Computed values

We ran PBEsol on the (10-14) face of rhombohedral HfMgN2 (R-3m, No. 166) and found that its valence band maximum below the vacuum level is 4.14 eV.